DFT results

| crystal | system | functional | remark | result |
|---|---|---|---|---|
| transition state of the gas-phase protolysis WH2Cp2 + HN(CH3)2 → WH(N(CH3)2)Cp2 + H2 | on the S = 0 spin surface | ωB97X-D3(BJ) | - | forming-bond distance r(H–H) 1.43 Å; Mayer bond-order index for the developing H-H bond 0.35 |
| transition state of the gas-phase protolysis MoH2Cp2 + HN(CH3)2 → MoH(N(CH3)2)Cp2 + H2 | on the S = 0 spin surface | ωB97X-D3(BJ) | - | forming-bond distance r(H–H) 1.52 Å; Mayer bond-order index for the developing H-H bond 0.25 |
| transition state of the gas-phase reaction MoH2Cp2 + Si(OOH)(OSiH3)3 → MoH(OOSi(OSiH3)3)Cp2 + H2 | singlet path; second reactant: a molecular model of a hydroperoxide; surface modeled: silica | ωB97X-D3(BJ) | another of the model's groups binds in the highest saddle, which may lie too low | forming-bond distance r(H–H) 0.78 Å; Mayer bond-order index for the developing H-H bond 0.81 |
| transition state of the gas-phase protolysis WH(NH2)Cp2 + NH3 → W(NH2)2Cp2 + H2 | on the S = 0 spin surface | ωB97X-D3(BJ) | - | forming-bond distance r(H–H) 1.01 Å; Mayer bond-order index for the developing H-H bond 0.45 |
| the reactant complex of the gas-phase protolysis SiHCl2OH + H2O → SiCl2(OH)2 + H2 | singlet | ωB97X-D3(BJ) | - | interatomic distance for the H-H bond made in the reaction 4.88 Å; H–H Mayer bond order (bond formed in the reaction) 0.00 |